Simulation summary

Calculations on the complex formed by beryllium on the boron site and a nitrogen vacancy defect in cubic BN (charge -1, spin 1/2, about Cs symmetry, nucleus: B with 4 N at 1.54 to 1.57 Å, 2.48 Å from the atom with the most spin, mean of 2 alike) with HSE (remark: in a test radical the isotropic part was over 25% off the all-electron value) yield a principal ¹¹B hyperfine coupling constant of smallest magnitude of 16.1 MHz, a middle ¹¹B hyperfine tensor eigenvalue (ordered by magnitude) of 16.7 MHz, a principal ¹¹B hyperfine coupling constant with the largest absolute value of 21.8 MHz and a core polarisation term of the ¹¹B isotropic HFCC of -1.42 MHz. With HSE, we obtain for the complex formed by boron on the gallium site and an arsenic vacancy defect in zincblende GaAs (#216) (charge 0, spin 1/2, about Cs symmetry, nucleus: B with 3 As at 2.06 to 2.07 Å, part of the defect and with the most spin) (remark: this charge is never the stable one; in a test radical the isotropic part was over 25% off the all-electron value) a principal ¹¹B hyperfine coupling constant of smallest magnitude of 91.4 MHz, a middle ¹¹B hyperfine tensor eigenvalue (ordered by magnitude) of 91.4 MHz, a principal ¹¹B hyperfine coupling constant with the largest absolute value of 185 MHz and a core polarisation term of the ¹¹B isotropic HFCC of -43.3 MHz. Calculations on B on C's site next to B on Si's site in 3C-SiC (F-43m) (3C polytype, charge +1, spin 1/2, about Cs symmetry, nucleus: B with 3 Si at 1.93 to 1.99 Å, part of the defect and with the most spin) with HSE (remark: probably depends on the cell's size; in a test radical the isotropic part was over 25% off the all-electron value) yield a principal ¹¹B hyperfine coupling constant of smallest magnitude of -19.9 MHz, a middle ¹¹B hyperfine tensor eigenvalue (ordered by magnitude) of -22.0 MHz, a principal ¹¹B hyperfine coupling constant with the largest absolute value of 44.4 MHz and a core polarisation term of the ¹¹B isotropic HFCC of -29.2 MHz. With HSE, we obtain for B on Al's site next to Li on Al's site in wurtzite AlN (P63mc) (charge -1, spin 1/2, about C1 symmetry, nucleus: B with 4 N at 1.60 to 1.67 Å, part of the defect, 1.6 Å from the atom with the most spin) (remark: in a test radical the isotropic part was over 25% off the all-electron value) a principal ¹¹B hyperfine coupling constant of smallest magnitude of -17.7 MHz, a middle ¹¹B hyperfine tensor eigenvalue (ordered by magnitude) of -24.7 MHz, a principal ¹¹B hyperfine coupling constant with the largest absolute value of -25.9 MHz and a core polarisation term of the ¹¹B isotropic HFCC of 2.06 MHz.